crystal	symmetry	system	functional	remark	result
CrIr3	#221	(111) facet, 6.5 Å film	DFT (r2SCAN)	-	electronic density of states near the Fermi level (within about 0.2 eV) 1.085 states/eV per atom; largest local magnetic moment (spin contribution) 3.182 μ_B
VSn2	#181	-	hybrid DFT (HSE06)	-	electronic density of states near the Fermi level (within about 0.2 eV) 0.251 states/eV per atom; degree of spin polarisation around E_F -39.99 %; largest local magnetic moment (spin contribution) 1.415 μ_B
RuPt5Pd4	#123	(110) facet, 3.9 Å film	DFT (r2SCAN)	-	electronic density of states near the Fermi level (within about 0.2 eV) 1.527 states/eV per atom
Sc3PdAg2	#123	(110) facet, 9.4 Å film	DFT (r2SCAN)	-	electronic density of states near the Fermi level (within about 0.2 eV) 0.909 states/eV per atom
ZrNiSi	#44	-	DFT (r2SCAN)	-	electronic density of states near the Fermi level (within about 0.2 eV) 0.618 states/eV per atom
CaFeO2Cl	C2/m	(100) surface, 9.4 Å film	DFT (PBEsol)	not the ground state	electronic density of states near the Fermi level (within about 0.2 eV) 0.471 states/eV per atom; degree of spin polarisation around E_F -40.88 %; largest local magnetic moment (spin contribution) 3.630 μ_B
Ir7Rh2	P-31m	-	TM	-	electronic density of states near the Fermi level (within about 0.2 eV) 1.030 states/eV per atom
TaPt5	#65	(010) facet, 5.9 Å film	DFT (PBEsol)	-	electronic density of states near the Fermi level (within about 0.2 eV) 0.695 states/eV per atom
Ti4Mo3	R-3m	(10-11) surface, 11.3 Å film	vdW-DF3-opt1	-	electronic density of states near the Fermi level (within about 0.2 eV) 1.559 states/eV per atom
BaSnBi2	-	film with its surfaces parallel to the (001) planes, about 9 Å thick (on the ordered crystal's own axes), with P for the outermost Bi	rMS-RPBEl	doubtful: the cells may differ in a second way, such as a distortion that only some of them made, so their differences needn't come from the stated change	electronic density of states near the Fermi level (within about 0.2 eV) 0.579 states/eV per atom
HfMoN	#129	(110) facet, 9.0 Å film	optB88-vdW	-	electronic density of states near the Fermi level (within about 0.2 eV) 0.358 states/eV per atom
FePt2	#139	-	DFT (r2SCAN)	-	electronic density of states near the Fermi level (within about 0.2 eV) 0.595 states/eV per atom; average band velocity magnitude at E_F 5.897 10⁵ m/s; degree of spin polarisation around E_F -44.89 %; largest local magnetic moment (spin contribution) 3.361 μ_B
Au3Sn2Ge2	C2/m	(001) surface, 6.2 Å film	hybrid DFT (HSE06)	-	electronic density of states near the Fermi level (within about 0.2 eV) 0.375 states/eV per atom
HfMoN2	Pnma	(100) surface, 10.9 Å film	HSE12s	-	electronic density of states near the Fermi level (within about 0.2 eV) 0.258 states/eV per atom
AlSn4	#68	(001) facet, 6.6 Å film	EV93	-	electronic density of states near the Fermi level (within about 0.2 eV) 0.569 states/eV per atom
TlCuTiTe3	#11	(010) facet, 5.8 Å film	DFT (r2SCAN)	-	electronic density of states near the Fermi level (within about 0.2 eV) 0.539 states/eV per atom
IrO2	-	film with its surfaces parallel to the (100) planes, about 9 Å thick, with S for the outermost O	DFT-LDA	-	electronic density of states near the Fermi level (within about 0.2 eV) 0.501 states/eV per atom
FeTi2Si2	#12	-	DFT (r2SCAN)	-	electronic density of states near the Fermi level (within about 0.2 eV) 0.499 states/eV per atom
MgAuSb	F-43m	-	DFT (PBEsol)	-	electronic density of states near the Fermi level (within about 0.2 eV) 0.183 states/eV per atom; average band velocity magnitude at E_F 7.061 10⁵ m/s
UAuSn	#194	(11-20) facet, 10.0 Å film	N12	-	electronic density of states near the Fermi level (within about 0.2 eV) 1.342 states/eV per atom; degree of spin polarisation around E_F 62.36 %; largest local magnetic moment (spin contribution) 2.960 μ_B
Ni4Au2Sn7	-	(001) film, about 8 Å thick (on the ordered crystal's own axes), with In for the outermost Sn	HSEsol	-	electronic density of states near the Fermi level (within about 0.2 eV) 0.461 states/eV per atom
Mg2Rh2Zn	#127	(100) facet, 12.9 Å film	DFT (r2SCAN)	doubtful	electronic density of states near the Fermi level (within about 0.2 eV) 0.353 states/eV per atom
Ti2VSi2	#127	(100) facet, 12.9 Å film	DFT-LDA	-	electronic density of states near the Fermi level (within about 0.2 eV) 0.932 states/eV per atom; degree of spin polarisation around E_F -0.92 %; largest local magnetic moment (spin contribution) 0.414 μ_B
9R Li	R-3m	(0001) surface, 22.3 Å film	TASK	-	electronic density of states near the Fermi level (within about 0.2 eV) 0.440 states/eV per atom